Calculated properties

## AgCu2Cl4 (P-42m), at 2 GPa
GFN1-xTB (tight binding) results
volume: 23.6 Å³ per atom